| compound | space group | case | functional | calculated electronic band gap [eV] |
|---|---|---|---|---|
| ZrSr2O3F2 | P4/nmm | keeping the Sr2TiO3F2 lattice | HSE06 | 5.51 |
| ZrTiHf2O8 | Immm | - | DD-RSH-CAM+SOC | 5.46 |